[r²SCAN] Ti₂Ta₃VC₄ (space group C2): average distance d_avg from Ta to the 4 nearest atoms = 2.154 Å, average distance d_avg from V to the 4 nearest atoms = 2.066 Å
[r²SCAN] Ti₂TaV₃C₄ (space group C2): average distance d_avg from Ta to the 4 nearest atoms = 2.123 Å, average distance d_avg from V to the 4 nearest atoms = 2.032 Å
[r²SCAN] M-yttrium orthotantalate (space group C2/c): average distance d_avg from Ta to the 4 nearest atoms = 1.907 Å